bulk HfF4 [C2/c], etch reaction HfF4(s) + 3 HCl(g) → HfFCl3(g) + 3 HF(g)
functional: HSE06-D3(BJ)//r2SCAN+rVV10
remark: only r2SCAN+rVV10 has a lab check's verdict
ΔE_rxn per atom removed (overall reaction): 2.75 eV

fluorinated wurtzite ZnO(10-10), with 11.9 F per nm², reaction Zn* + 2 F* + THF(g) → Zn vacancy + ZnF2(THF)(g) at a top Zn atom (originally bonded to 4 F and 1 O), 1.34 nm² cell
functional: ωB97M-V//r2SCAN+rVV10
remark: not checked against measurements; the surface is metastable, as it has a lower form
ΔE_rxn per atom removed (overall reaction): 1.82 eV

fluorinated monoclinic HfO2(-111), with 18.3 F per nm², reaction Hf* + 4 F* + 2 HCl(g) → Hf vacancy + HfF2Cl2(g) + 2 HF(g) at a top Hf atom (originally bonded to already come out onto the surface, 6.3 Å from its site, and has 6 F), in a rebuilt form of the surface, 1.31 nm² cell
functional: r2SCAN+rVV10
remark: this method missed its lab check on which materials etch; the surface has many rebuilt forms, and lower ones may exist; the surface is metastable, as it has a lower form
ΔE_rxn per atom removed (overall reaction): 3.22 eV

(011̄2) facet of InF₃, reaction In* + 3 F* + 3 SiH4(g) → In vacancy + InH3(g) + 3 SiH3F(g) at a top In atom (originally bonded to 6 F), periodic surface cell, 1.17 nm² in area
functional: HSE06-D3(BJ)//r2SCAN+rVV10
remark: r2SCAN+rVV10 missed its lab check on which materials etch
ΔE_rxn per atom removed (overall reaction): 2.66 eV

amorphous AlF3, reaction Al* + 3 F* + 2 HNMe2(g) → Al vacancy + AlF(NMe2)2(g) + 2 HF(g) at a top Al atom (originally bonded to 5 F), 1.39 nm² cell
functional: ωB97M-V//r2SCAN+rVV10
remark: r2SCAN+rVV10 missed its lab check on which materials etch; one site of one small amorphous model
ΔE_rxn per atom removed (overall reaction): 6.15 eV

elemental Cu in bulk form [Fm-3m], etch reaction Cu(s) + 2 CH3COOH(g) → Cu(CH3COO)2(g) + H2(g)
functional: RPBE//r2SCAN+rVV10
remark: only r2SCAN+rVV10 has a lab check's verdict
ΔE_rxn per atom removed (overall reaction): 1.46 eV

amorphous HfO₂ with 6.7 F/nm², reaction Hf* + 4 F* + 2 HBr(g) → Hf vacancy + HfF2Br2(g) + 2 HF(g) at a top Hf atom (originally bonded to 5 F and 1 O), periodic surface cell, 1.19 nm² in area
functional: RPBE//r2SCAN+rVV10
remark: r2SCAN+rVV10 missed its lab check on which materials etch; one patch of a glass that a learned potential made; the surface is metastable, as it has a lower form
ΔE_rxn per atom removed (overall reaction): 1.96 eV

GaF₃(011̄2) slab with one more GaF₃ unit, reaction Ga* + 3 F* + 3 Sn(acac)2(g) → Ga(acac)3(g) + 3 SnF(acac)(g) at the added Ga atom (originally bonded to 6 F), periodic surface cell, 2.01 nm² in area
functional: RPBE//r2SCAN+rVV10
remark: r2SCAN+rVV10 missed its lab check on which materials etch
ΔE_rxn per atom removed (overall reaction): -0.92 eV

fluorinated α-Al₂O₃ (0001) surface with an F coverage of 15.3 nm⁻², reaction Al* + 3 F* + 3 H2(g) → Al vacancy + AlH3(g) + 3 HF(g) at a top Al atom (originally bonded to 3 O and 3 F), periodic surface cell, 1.37 nm² in area
functional: HSE06-D3(BJ)//r2SCAN+rVV10
remark: r2SCAN+rVV10 missed its lab check on which materials etch
ΔE_rxn per atom removed (overall reaction): 9.42 eV

MgCl₂ (bulk) [R-3m], etch reaction MgCl2(s) + HNMe2(g) → MgCl(NMe2)(g) + HCl(g)
functional: RPBE//r2SCAN+rVV10
remark: only r2SCAN+rVV10 has a lab check's verdict
ΔE_rxn per atom removed (overall reaction): 3.11 eV

amorphous AlOF, reaction Al* + 3 F* + 2 SiCl4(g) → Al vacancy + AlFCl2(g) + 2 SiFCl3(g) at a top Al atom (originally bonded to 4 F and 2 O), with surface reconstruction, 1.39 nm² surface cell
functional: RPBE//r2SCAN+rVV10
remark: r2SCAN+rVV10 missed its lab check on which materials etch; one site of one small amorphous model
ΔE_rxn per atom removed (overall reaction): 2.52 eV

(101̄4) facet of NiCl₂, reaction Ni* + 2 Cl* + H2(g) → Ni vacancy + NiHCl(g) + HCl(g) at a top Ni atom (originally bonded to 5 Cl), periodic surface cell, 1.44 nm² in area
functional: r2SCAN+rVV10
remark: this method missed its lab check on which materials etch
ΔE_rxn per atom removed (overall reaction): 4.99 eV